DFT results

LaGe2TaO8 in I-4, Y substituting for La, 1 in 4 | HISS | theoretical widest gap near the Fermi level: 5.763 eV | theoretical gap between filled and empty levels: 5.763 eV